Simulation summary

Crystal	Symmetry	Case	Method	Remark	Result
vacuum-separated Hf₀.₅Zr₀.₅O₂ (100) slab containing 8 cation planes and constructed from the antipolar orthorhombic structure (space group Pbca)	-	indexing cell: 10.0 × 5.2 × 5.1 Å, cation order: alternating Hf/Zr planes, adsorbates: none	one-shot HSE06 on r2SCAN+rVV10 orbitals and geometries	not checked against measurements	surface energy (mean of both faces) 1.85 J/m²; energy relative to the bulk monoclinic (P21/c) phase 436.8 meV per cation; energy of the crystal that it was cut from relative to the bulk monoclinic (P21/c) phase 54.8 meV per cation
M-phase (P21/c) HfO₂ (-111) film with 5 layers of metal ions and vacuum on both sides	-	1 O per face in a 44 Å² surface unit cell, each replaced with 2 Cl	r2SCAN on r2SCAN+rVV10 geometries	not checked against measurements	surface energy (mean of both faces, relative to the crystal and free HCl and H2O at 0 K) 0.54 J/m²; energy relative to the bulk monoclinic (P21/c) phase and free HCl and H2O at 0 K 147.5 meV per cation; energy change from the bare film (per O replaced by 2 Cl, taking up HCl and giving off H2O, negative if favorable) -1.958 eV; magnitude of the difference between its faces' vacuum levels 0.00 eV
(001)-oriented freestanding β-Ga₂O₃ (C2/m) film 6 cation layers thick	-	indexed on a 12.2 × 3.0 × 5.8 Å cell, 2×1 cell, with 1 × (O replaced by 2 Cl) on each face per 37 Å² cell	r2SCAN on r2SCAN+rVV10 geometries	not checked against measurements	surface energy (mean of both faces, relative to the crystal and free HCl and H2O at 0 K) 0.78 J/m²; energy relative to the bulk β (C2/m) phase and free HCl and H2O at 0 K 150.5 meV per cation; energy change from the bare film (per O replaced by 2 Cl, taking up HCl and giving off H2O, negative if favorable) -1.945 eV; magnitude of the difference between its faces' vacuum levels 0.00 eV
substrate-free ZrO₂ film with a thickness of 12 cation layers, cut parallel to the (001) plane of the polar Pca21 crystal	-	polar c axis, 1 O²⁻ moved from the negative face to the positive face per 1×2 surface supercell of 53 Å²	PBEsol on r2SCAN+rVV10 geometries	not checked against measurements	surface energy (mean of both faces) 1.78 J/m²; energy relative to the bulk monoclinic (P21/c) phase 298.9 meV per cation; energy of the crystal that it was cut from relative to the bulk monoclinic (P21/c) phase 52.3 meV per cation; vacuum level at the polarization's positive face minus that at its negative face -0.26 eV
6-cation-layer free-standing (10-10) slab of hexagonal wurtzite AlN (P63mc)	-	(2×1) surface cell of 31 Å², 2 H₂O adsorbed per side	r2SCAN+rVV10	this method missed its lab check	surface energy (mean of both faces, relative to the crystal and free H2O at 0 K) -0.90 J/m²; energy change from the bare film (per H2O taken up, negative if favorable) -3.408 eV
free-standing (001)-cut slab of Pbca TiO₂ (brookite) containing 6 layers of metal atoms	-	2 O replaced with 2 NH per face per 50 Å² surface unit cell, indices based on a 9.2 × 5.4 × 5.1 Å unit cell	PBEsol on r2SCAN+rVV10 geometries	not checked against measurements	surface energy (mean of both faces, relative to the crystal and free NH3 and H2O at 0 K) 1.60 J/m²; energy change from the bare film (per O replaced by NH, taking up NH3 and giving off H2O, negative if favorable) 0.888 eV
Al3Sc	Pm-3m	(100) surface, outer planes as cut: AlSc/Al2/AlSc/Al2 at depths of 0.0/2.0/4.1/6.1 Å	r2SCAN+rVV10//rev-vdW-DF2	not checked against measurements	surface energy (at mid-range chemical potentials) 1.58 J/m²
a free-standing (001) film of 7 cation layers cut from rutile (P42/mnm) GeO2	-	bare	one-shot HSE06 on r2SCAN+rVV10 orbitals and geometries	not checked against measurements	surface energy (mean of both faces) 2.23 J/m²; energy relative to the bulk rutile (P42/mnm) phase 770.9 meV per cation